Calculated properties

GePdS3 (No. 51) / derived from a calculation of effective masses (r2SCAN on HSE06+D3's structure, without spin-orbit coupling) / in-plane m*h,min (r²SCAN): 0.37 m_0 / ratio of maximum to minimum in-plane hole effective mass calculated with r2SCAN: 5.2